1. Ge-I, neutral lattice vacancy (V_Ge), 54-atom cell, chemical potentials of the pure elements: Tersoff (force field) defect formation energy 3.6 eV [measured: Ge (diamond cubic, Fd-3m): vacancy formation energy = 2 eV (approximate, charged vacancies, quenching)]
2. In3GaSe4 in P3m1, #156, neutral selenium-site vacancy (V_Se) (site 2 of 4), 32-atom cell, chemical potentials of the pure elements: SevenNet-l3i5+D3(BJ) (machine-learned potential) defect formation energy 2.0 eV
3. ZnAlGaSe4 in I-4, #82, neutral gallium antisite on the aluminum site (Ga_Al), 35-atom cell, chemical potentials of the pure elements: DFT-PBE (remark: doubtful: it includes the strain energy of another functional's geometry) defect formation energy 0.6 eV
4. Cu2InAlO4 in R-3m, #166, neutral aluminum antisite on the indium site (Al_In), 32-atom cell, chemical potentials of the pure elements: SCAN (remark: doubtful: it includes the strain energy of another functional's geometry) defect formation energy -4.3 eV
5. RbKRhF6 in F-43m, neutral F interstitial, 36-atom cell, from the pure elements: DFT-PBE (remark: doubtful: it includes the strain energy of another functional's geometry) defect formation energy 0.4 eV
6. WMo3Se2Te6 in Pmm2, #25, neutral selenium-site vacancy (V_Se), 24-atom cell, chemical potentials of the pure elements: PET-MAD-S 1.6 (machine-learned potential) (remark: doubtful: it includes the strain energy of another functional's geometry) defect formation energy 3.0 eV
7. BeMg2S2Se in P3m1, #156, neutral magnesium antisite on the beryllium site (Mg_Be), 24-atom cell, chemical potentials of the pure elements: MS2 (remark: doubtful: it includes the strain energy of another functional's geometry) defect formation energy -1.4 eV
8. Mg4S2SeTe in Cmmm, #65, neutral selenium-site vacancy (V_Se), 32-atom cell, chemical potentials of the pure elements: DFT-PBE defect formation energy 3.7 eV
9. BiSbSe2Te in R3m, neutral Sb-on-Te antisite, 35-atom cell, from the pure elements: r2SCAN+D3(BJ) defect formation energy 1.2 eV
10. WSiC2 in P3m1, #156, neutral carbon-site vacancy (V_C) (next to 1 Si and 3 W), 36-atom cell, chemical potentials of the pure elements: WC (remark: doubtful: it includes the strain energy of another functional's geometry) defect formation energy 0.3 eV
11. Sc4InN5 in R-3m, #166, neutral nitrogen-site vacancy (V_N) (site 2 of 3), 30-atom cell, chemical potentials of the pure elements: PET-MAD-S 1.6 (machine-learned potential) defect formation energy 2.5 eV
12. K4Br3Cl in Im-3m, neutral K interstitial, 32-atom cell, from the pure elements: PET-OMat-S+D3(BJ) (machine-learned potential) defect formation energy 1.5 eV
13. ScIn2GaO6 in R3, neutral In vacancy (site 2 of 2), 40-atom cell, from the pure elements: DFT-PBEsol defect formation energy 7.9 eV
14. In5GaP6 in P-4m2, neutral In vacancy (site 3 of 3), 24-atom cell, from the pure elements: MACE-MPA-0 (machine-learned potential) defect formation energy 3.5 eV
15. CaAlAs in P3m1, neutral Al vacancy, 27-atom cell, from the pure elements: vdW-DF-cx (remark: doubtful: it includes the strain energy of another functional's geometry) defect formation energy 0.3 eV
16. MoSSe in P-6m2, #187, neutral molybdenum-site vacancy (V_Mo) (next to 6 Se), 24-atom cell, chemical potentials of the pure elements: DFT (LDA) (remark: doubtful: it includes the strain energy of another functional's geometry) defect formation energy 5.3 eV
17. α-Li3N, neutral nitrogen-site vacancy (V_N), supercell of 32 atoms, under lithium-rich conditions: PET-OMat-S (machine-learned potential) defect formation energy 0.9 eV
18. NbW3S8 in Pmm2, #25, neutral sulfur-site vacancy (V_S) (site 3 of 4), 24-atom cell, chemical potentials of the pure elements: r2SCAN+D3(BJ)-ATM+SOC (remark: doubtful: it includes the strain energy of another functional's geometry) defect formation energy 3.3 eV
19. Pb2Pd3As in R-3m, #166, neutral arsenic-site vacancy (V_As), 24-atom cell, chemical potentials of the pure elements: MACE-MPA-0 (machine-learned potential) defect formation energy 1.5 eV
20. LiCH3S3 in Pna2_1, #33, neutral carbon-site vacancy (V_C), 64-atom cell, chemical potentials of the pure elements: PBE+D3(BJ) defect formation energy -0.3 eV
21. A-type Y2O3 in P-3m1, neutral O vacancy (6-fold site), 30-atom cell, Y-rich: DFT (LDA) (remark: doubtful: it includes the strain energy of another functional's geometry) defect formation energy 0.2 eV
22. Si3C2Ge in C2, #5, neutral carbon-site vacancy (V_C) (site 2 of 3), 36-atom cell, chemical potentials of the pure elements: DFT-PBE defect formation energy -1.5 eV
23. CdBe4S3Se2 in Cm, #8, neutral beryllium-site vacancy (V_Be) (site 2 of 4), 30-atom cell, chemical potentials of the pure elements: DFT-PBEsol (remark: doubtful) defect formation energy 3.7 eV
24. TaNb3V2C6 in C2/m, #12, neutral vanadium antisite on the niobium site (site 1 of 2), 36-atom cell, chemical potentials of the pure elements: DFT-PBEsol defect formation energy 0.4 eV